Formula; Space group; System; Functional; Remark; Result
reaction Mo(PhEt)2* → Mo(cyclo[C(CHCH3)CHCHCHCHCH])(PhEt)* + H* on Mo(110) precovered with 9.1 O per nm²; -; 1.75 nm² cell, PhEt: ethylbenzene; rev-vdW-DF2; "this method puts whole depositions too far uphill; includes a transfer of charge that depends on the cell, and is probably overstated"; reaction energy at infinite separation of the adsorbed species -1.73 eV
SiMe3Cl adsorbed on bare Si(100), with buckled dimers (p(2×2)); -; undissociated, 0.85 molecules/nm²; rev-vdW-DF2//r2SCAN+rVV10; "the same calculation in r2SCAN+rVV10 missed its lab check; at best metastable, as a reacted form is lower in r2SCAN+rVV10"; E_slab+ads − E_slab − E_ads,free -0.65 eV
an extra Cu atom in amorphous Hf2Si2O5N2; -; charge 0, mean over cells; DFT-r2SCAN; "not checked against measurements; a learned potential made the glass; charge or spin leaves the guest in some cells"; Em (10 Å, from lowest-energy site) 1.63 eV
H-terminated Si(001)-(2×1) apart from the reaction site, with one subsurface Sb atom directly below the reaction site; -; reaction SiHCl3(g) → SiHCl2* + Cl* (dissociative adsorption) at the two atoms of one dimer (bare Si and bare Si), 2.36 nm² slab cell; transition-state theory on rev-vdW-DF2//r2SCAN+rVV10; "r2SCAN+rVV10 missed its lab check on barriers; a lower path may exist"; "log10 of the rate coefficient in s⁻¹ for crossing the barrier out of the adsorbed state at 800 °C 10.6; log10 of the rate coefficient in s⁻¹ for crossing the barrier out of the adsorbed state at 1000 °C 10.9"
α-Al2O3; R-3c; Y on Al's site, in its lowest form at each charge; DFT-r2SCAN; not checked against measurements; "relaxation volume in charge state 0 13.2 Å3; formation energy sensitivity to equibiaxial tensile strain in the (001) plane for the defect with charge 0, ∂E_form/∂ε -435 meV/%; strain derivative of the defect formation energy under uniaxial tension along [100], charge state 0 -153 meV/%"
TiO2:Zn,H (rutile, 1 Zn_Ti + 2 H_i in 8 f.u.); -; lowest-energy configuration found, relaxed to zero stress, space group Cm; r2SCAN+rVV10; not checked against measurements; "O contribution to the valence band maximum 0.74; Zn contribution to the valence band maximum 0.19; Ti contribution to the valence band maximum 0.07; fractional contribution of titanium to the conduction band edge 0.93; fractional contribution of oxygen to the conduction band edge 0.07"
amorphous Ga2O3; -; "O atom (bonded to 3 Ga; 3.15 Å from the defect) at an O vacancy (charge +2; the missing O was bonded to 3 Ga; nearest metals Ga at 2.6 Å, Ga at 2.8 Å, Ga at 2.8 Å, Ga at 3.0 Å and Ga at 3.2 Å)"; LAK on r2SCAN geometries; "such values missed their lab check; a learned potential made the glass"; ¹⁷O NMR quadrupolar coupling parameter C_Q 5.44 MHz
CH3CH2O* → CH3CHO* + H* on W(110); -; -; harmonic transition-state theory on r2SCAN+rVV10//rev-vdW-DF2; the same calculation in rev-vdW-DF2 missed its lab check on barriers; "log10(k1/s⁻¹), forward step, T = 200 °C 5.9; log10(k1/s⁻¹), forward step, T = 300 °C 7.1; log10(k1/s⁻¹), forward step, T = 400 °C 8.0; log10 of the reverse rate coefficient in s⁻¹ per surface site at 300 °C, for unit coverages of the reacting species 1.9"